DFT-HSE06 gives a Si interstitial (Siᵢ) in CuAu-ordered GaAlAs₂ (an ordered alloy, with the pure elements as reservoirs) (remark: a lower state may be missing; not checked against measurements) a defect formation energy ΔH_D,q (q = -2, E_F = E_V) of 7.45 eV.